Computed values

At the r2SCAN ΔSCF on r2SCAN+rVV10 geometries level, a surface Cu atom (bonded to 9 Cu, and to P of the adsorbate; 0.1 Å above the adsorbate-free surface's top heavy atom) beside reacted PCl3 (split into P (on Cu) and 3 × Cl (on Cu)) on bare Cu(111) (coverage 1.14 per nm²) (remark: its lab check passed, but had no case like this; other products may be lower) shows a Cu 2p3/2 binding energy (referenced to the Fermi level, calibrated to one measured line) of 932.69 eV, a Cu 2p3/2 binding energy shift relative to the substrate peak of -0.11 eV, a Cu 2p3/2 BE shift from the substrate line (initial-state part only) of -0.07 eV and a relaxation contribution to the Cu 2p3/2 chemical shift with respect to the substrate peak of -0.04 eV.